DFT results

amorphous ZrO2 on amorphous Al2O3, Zr atom (bonded to 6 O at 2.04 to 2.31 Å; 3.6 Å from the defect's centre; 3.6 Å into the amorphous ZrO2 from the interface) at an O vacancy (charge +2; 4.2 Å into the amorphous ZrO2 from the interface) in a stack; HSE06 ΔSCF (remark: atoms' shifts narrowly missed their lab check; one small model of the interface; includes a wider rearrangement of the stack; atoms move off their sites); core-level Zr 3d binding-energy shift (relative to the same atom without the defect) 0.36 eV
monoclinic gallium oxide, Zr substitutional on Ga complexed with an In substitutional on Ga, charge +1, on the Ga site with 6 O at 1.94 to 2.07 Å, atom: Zr with 6 O at 2.02 to 2.19 Å, part of the defect; HSE06 ΔSCF on r2SCAN geometries (remark: such values missed their lab check, which had only other elements); core-level Zr 3d binding-energy shift (relative to Zr on Ga's site at charge +1) 0.01 eV
zirconium silicate [I4₁/amd, No. 141], interstitial H complexed with a Si monovacancy, charge -3, atom: Zr with 8 O at 1.92 to 2.38 Å, 3.5 Å from the defect; r2SCAN ΔSCF (remark: such values missed their lab check, which had only other elements); core-level Zr 3d binding-energy shift (relative to the perfect crystal) -1.53 eV; initial-state part of the Zr 3d shift (relative to the perfect crystal) -1.54 eV; final-state (screening) part of the Zr 3d shift (relative to the perfect crystal) 0.01 eV
monoclinic ZrO2 [P21/c], Cl on O's site next to Mg on Zr's site, charge -1, on the O site with 3 Zr at 2.05 to 2.16 Å, atom: Zr with 6 O at 2.05 to 2.26 Å and 1 Cl at 2.54 Å, 2.5 Å from the defect; HSE06 ΔSCF on r2SCAN geometries (remark: such values missed their lab check, which had only other elements); core-level Zr 3d binding-energy shift (relative to the perfect crystal) -0.18 eV